{"compound": "La7BaAs6S2", "space_group": "Pmmm, No. 47", "method": "r2SCAN+rVV10", "K0 [GPa]": 69}